* monoclinic NbTi3C (C2/m): DFT-r2SCAN shortest Ti–C bond length 2.10 angstrom, shortest Nb–Nb distance 2.60 angstrom
* trigonal Ga2PdNi3La2 (P3m1): DFT-r2SCAN (remark: metallic, and in good metals electrons carry most of the heat) Pugh ratio (K/G) 2.79, longitudinal sound velocity 4.16 km/s, sound velocity v_T (shear mode) 2.05 km/s, average sound velocity 2.30 km/s, Θ_D 257 K, minimum lattice thermal conductivity 0.65 W m-1 K-1
* orthorhombic SnIn2Co (Cmcm): DFT-r2SCAN product of resistivity and electron mean free path along the least favourable axis 22.9 ×10⁻¹⁶ Ω m², degree of transport spin polarisation 55 %
* C14 Laves phase NbFe2 (P63/mmc): DFT-r2SCAN partial DOS of Nb 4d states at E_F per eV and Nb atom 1.31, partial DOS of Fe 3d states at E_F per eV and Fe atom 0.55